Simulation summary

tetragonal sodium indium gallium sulfide (Na₂InGaS₄) [No. 82] was studied in HSEsol, where its hole conductivity effective mass (directional harmonic mean) equals 0.670 mₑ. A (001)-oriented surface of tetragonal Pd-Ni compound Pd₂Ni [No. 139] (slab thickness = 16.3 Å) was studied in r²SCAN, where its calculated E_gap equals 0.0 eV. tetragonal sodium aluminum selenide (NaAlSe₂) [No. 122] was studied in rev-vdW-DF2 (remark: doubtful: it includes the strain energy of another functional's geometry), where its enthalpy of formation equals -1.0 eV per atom. In on the Sn site (In_Sn) in hexagonal Ba-Au-Sn compound BaAu₂Sn [No. 194] (1 of 8 replaced) was studied in r²SCAN, where its DOS within ~0.4 eV of EF equals 0.458 states/eV per atom. Within vdW-DF2, a nanosheet of monoclinic Ge₂ZrF₈ [No. 12] (2 ML) (remark: doubtful) is found to have an average electron effective mass of 1.75 mₑ. Within EAM (force field), rhombohedral Pt-Ag-Cu compound Pt₂AgCu₄ [No. 160] is found to have a stiffness matrix element C44 of 32.96 GPa, a Voigt-Reuss-Hill Poisson ratio ν_VRH of 0.371, a polycrystalline longitudinal sound velocity of 3.796 km s⁻¹, a transverse wave speed cT in a polycrystalline solid of 1.718 km s⁻¹ and a ΘD (elastic) of 243.6 K. Within GGA-PBEsol, Ti on the Ta site (Ti_Ta) (site 1 of 2) in monoclinic NbTaAsP [No. 7] (1 of 8 replaced) (remark: doubtful) is found to have an energy of substitution of -0.5 eV. orthorhombic Al₃Ga₂P₃Sb₂ [No. 44] was studied in r²SCAN, where its length of lattice vector a equals 4.058 angstrom, its b-axis length equals 20.28 angstrom and its unit-cell parameter c equals 5.741 angstrom. The (001) surface of Ba2HfO4 [I4/mmm] (13.3 Å film) was studied in r²SCAN, where its IP equals 3.8 eV. Within r²SCAN, the (101) surface of InGa2Te4 [I-42m] (10.9 Å film) is found to have a γ_surf of 0.3 J/m2. Ag on the Ru site (Ag_Ru) in trigonal Ru-Co-Al compound Ru₂CoAl₃ [No. 164] (1 of 12 replaced) was studied in DFT-LDA, where its DOS within ~0.4 eV of EF equals 0.664 states/eV per atom. monoclinic Ag-Zn-Al compound Ag₃Zn₄Al₂ [No. 12] was studied in r²SCAN, where its DOS within ~0.4 eV of EF equals 0.264 states/eV per atom. Within r²SCAN+SOC, a neutral Ru vacancy (V_Ru) in tetragonal Ru₂LaGeP [No. 107] (25 atoms per supercell) is found to have a DOS within ~0.4 eV of EF of 0.459 states/eV per atom. A (010)-oriented surface of orthorhombic Ti-Nb compound Ti₅Nb [No. 38] (slab thickness = 9.8 Å) was studied in vdW-DF2, where its WF equals 3.0 eV. Within r²SCAN, Sn on the P site (Sn_P) in wurtzite-derived Mg₂PN₃ (1 of 12 replaced) is found to have a length of lattice vector a of 9.789 angstrom, a b-axis length of 5.686 angstrom, a unit-cell parameter c of 4.761 angstrom, an average bond length at the dopant site (4 nearest neighbors) of 1.999 angstrom and a change in cell volume per atom of 2.412 %. Within PET-OMat-S (machine-learned potential), a (0001)-oriented surface of rhombohedral Mg-Pd-Zn compound Mg₄PdZn₂ [No. 166] (slab thickness = 7.2 Å) is found to have a γ_surf of 0.7 J/m2.